Calculated properties

Within rev-vdW-DF2, Ta4NbVN6 (#174) (remark: doubtful: it includes the strain energy of another functional's geometry) is found to have an E_mix (ref. Ta2VN3 and Ta2NbN3, both P-6) of -0.515 meV/atom.